Simulation summary

formula	symmetry	case	theory	remark	result
Ti adatom on a free-standing 1H-TaS₂ monolayer containing a single top-layer S vacancy	-	relaxed adsorption geometry, approach from above, periodic sheet of 47 atoms	rev-vdW-DF2	-	work function Φ from the vacuum level on the atom's side 5.20 eV
Ni₄Y₃B₄C₃	I4/mmm, No. 139	after r2SCAN structural relaxation	r2SCAN + SOC + Boltzmann transport with a constant mean free path	not checked against measurements	transverse orbital magnetoresistance Δρ/ρ at Bλ = 100 T nm (averaged over three axes) 3.2 %; transverse orbital magnetoresistance Δρ/ρ at Bλ = 1000 T nm (averaged over three axes) 76 %; relative resistivity change from orbital motion in a longitudinal magnetic field, averaged over three axes at Bℓ = 100 T nm 1.2 %; relative resistivity change from orbital motion in a longitudinal magnetic field, averaged over three axes at Bℓ = 1000 T nm 17 %
the reaction CH3O* → CH3* + O* on Si-terminated C54-TiSi2(111)	-	-	RPBE//rev-vdW-DF2	not checked against measurements	energy of reaction with all species adsorbed separately -0.95 eV
self-trapped holes (a peroxide at charge +2) in amorphous In-Zn oxide (In:Zn = 1:1)	-	on atoms within a few Å of an O site at the top of the valence band, originally bonded to Zn at 1.97 Å, Zn at 2.05 Å, In at 2.15 Å, In at 2.19 Å, Fermi level at the conduction band minimum, against the perfect film	r2SCAN	a learned potential made the glass; not checked against measurements, and a related check on crystals missed; one site in one model; includes a lasting rearrangement of the glass	E_form, charge state +2 1.80 eV
monoclinic HfO₂	-	arsenic-for-oxygen substitution, lowest formation energy configuration for each q	r2SCAN	not checked against measurements	lowest eigenvalue of the elastic dipole tensor in charge state +1, with the Fermi level at the VBM (positive for lattice expansion) 5.9 eV; intermediate principal value of the elastic dipole tensor (positive = expansive) for charge state +1, Fermi level at the VBM 14.3 eV; largest principal elastic dipole component, q = +1, Fermi level referenced to and set at the VBM (positive sign for lattice dilation) 22.5 eV
InGaZnO₄ quenched into the amorphous state at 270 K ps⁻¹	-	15 O atoms (those within 4 Å of the defect) at an O vacancy holding one H (charge +1; as H on metal; the missing O was bonded to 1 In and 3 Zn; nearest metals Zn at 1.9 Å, Zn at 1.9 Å, Zn at 2.3 Å, In at 2.4 Å and Ga at 3.6 Å)	r2SCAN	not checked against measurements; a learned potential made the glass; without the cell's charged background, about 0.2 eV higher per unit of positive charge	average initial-state O 1s BE shift vs. the same atoms in the defect-free cell 0.20 eV
adsorbed CH₃CC on β-phase Mo₂N(001) with a mixed Mo–N termination	-	-	RPBE//rev-vdW-DF2	the same calculation in rev-vdW-DF2 missed its lab check	E_f (vs. CH₄(g), H₂(g)) 3.46 eV
Si(100)-2×1 surface saturated with H–Si–Si–NH₂ dimers, all oriented the same way within a row	-	Al atom (bonded to 3 Cl, and to N of the surface) of intact adsorbed AlCl3, adsorption density 0.85 nm⁻²	HSE06 ΔSCF on r2SCAN+rVV10 geometries	not checked against measurements	Al 2p3/2 BE shift from Al with 3 bonded Cl neighbors in AlCl₃ vapor -3.51 eV
Zn₂AuAg	Fm3̄m, No. 225	-	r2SCAN	not checked against measurements	Zn-s fraction of the projected DOS at the Fermi energy 19 %; percentage Zn p character of the projected density of states at the Fermi level 26 %; percentage Zn d character of the projected density of states at the Fermi level 1 %
manganese substituting for tungsten next to one hydrogen adatom in free-standing monolayer 2H-WS₂	-	-	rev-vdW-DF2	such values missed their lab check	E(0/1-) - E_VBM 1.50 eV; E_CBM - E(0/1-) 0.36 eV; defect level ε(0/-1) with respect to the vacuum level -4.43 eV; E(1-/2-) - E_VBM 2.84 eV; E_CBM - E(1-/2-) -0.98 eV; defect level ε(-1/-2) with respect to the vacuum level -3.09 eV
gas-phase reaction RuCp(dmpd) + NH3 → Ru(dmpd)(NH2) + CpH	-	dmpd: 2,4-dimethylpentadienyl	CCSD(T)//PBE0-D3(BJ)	not checked against measurements	ΔH_rxn at 298 K 247.1 kJ mol⁻¹
LaMgAg	P-62m	r2SCAN structure	PBEsol	-	average carrier speed at the Fermi level 3.16 ×10⁵ m/s
an isolated pair of neutral Be and Ru atoms	-	lowest electronic state found, spin-unrestricted	scalar-relativistic r2SCAN	-	spin-squared expectation value ⟨S²⟩ at 1.5 Å 2.22; spin-squared expectation value ⟨S²⟩ at 1.6 Å 2.31; spin-squared expectation value ⟨S²⟩ at 1.8 Å 2.50
the reaction (Cp)* → CHCHCHCHCH* on Ni/Si-terminated NiSi(010) (axes b < a < c)	-	-	harmonic transition-state theory on rev-vdW-DF2	this method missed its lab check on barriers; the barrier may be too low, as DFT didn't follow the whole path	lg(k_fwd/s⁻¹) at 200 °C 0.5; lg(k_fwd/s⁻¹) at 300 °C 2.7; lg(k_fwd/s⁻¹) at 400 °C 4.3
AlN(10-10), with one F on each top Al and one H on each top N, after replacing 4.3 N per nm² by 3 F each	-	reaction N(surface) + 3 HF(g) → 3 F(surface) + NH3(g), 0.93 nm² slab cell	RPBE//r2SCAN+rVV10	not checked against measurements; a rebuilt layer, which a real surface needn't reach	mean energy of reaction for building up this coverage from zero -2.12 eV; mean differential reaction energy over the coverage step from 3.2 per nm² to this coverage -2.17 eV
β-Si3N4(0001) with 6.0 OH and 6.0 NH per nm², carrying the product of Mo(CO)6 → Mo(CO)5* + CO	-	H2 adsorbed, 1.50 nm² cell	r2SCAN+rVV10	the slab has a lower form	Δμz of the cell on adsorption, with z along the outward normal and positive meaning positive end outward 0.00 e Å; zero-point vibrational energy correction to E_ads 0.06 eV; harmonic adsorption entropy at 250 °C and 1 bar -78 J/(mol K)
4H-SiC(0001) surface with each outermost Si atom capped by a single H	-	MoO2Cl2 adsorbed, surface cell area 0.98 nm², p = 10 Pa	transition-state theory on ωB97M-V//r2SCAN+rVV10	not checked against measurements; on the hexagonally stacked one of this polytype's two terraces	log10 θeq of the intact molecule at 250 °C, neglecting reactions -9.7
MoAl₅	R3̄c, No. 167	single-crystalline, (112̄0) top surface, I ∥ [11̄00], specularity parameter p = 0 at all surfaces	r2SCAN + a Boltzmann size-effect model	not checked against measurements; its bulk resistivity comes from a calculation that missed its lab check	ρ_film (5 nm, 295 K) 40.7 μΩ·cm; ρ_film (10 nm, 295 K) 31.1 μΩ·cm; ρ_film (20 nm, 295 K) 25.8 μΩ·cm
reaction AlH2(Cp)* → AlH2* + (Cp)* on Al-terminated Al3Ti(110)	-	-	RPBE//rev-vdW-DF2	this method puts whole depositions too far uphill	energy of reaction with all species adsorbed separately 0.45 eV
adsorbed CCHCHCHCC on Cu(111)	-	-	rev-vdW-DF2	this method missed its lab check	E_f (vs. CH₄(g), H₂(g)) 9.45 eV
adsorbed MoO₂F₂ on Mo(321)	-	-	r2SCAN+rVV10//rev-vdW-DF2	the same calculation in rev-vdW-DF2 missed its lab check; some starts fell apart, so it may be short-lived	adsorption energy E_ads (negative = bound) -5.87 eV; E_form using solid Mo and HF, H₂O and H₂ gases as references -6.10 eV
Al3Sc	Pm-3m	Ti migration by the vacancy mechanism, on Al's site, paired with a vacancy of Al	r2SCAN	not checked against measurements	solute–vacancy binding enthalpy at 0 K (positive when the pair is bound) 0.06 eV
electron-impact cracking of MoCl₂I gas to MoCl₂⁺ + I + 2e⁻	-	-	ωB97M-V//ωB97X-D3(BJ)	not checked against measurements	Eth (thermochemical, 0 K) 11.19 eV
In-Ga-O in the amorphous phase (In:Ga at. ratio 1:2)	-	O atom (bonded to 3 Ga at 1.83 to 2.02 Å), sample 1, generated by quenching, no defect introduced	r2SCAN with semicore states	such values missed their lab check; a learned potential made the glass	¹⁷O quadrupolar coupling constant C_Q 5.19 MHz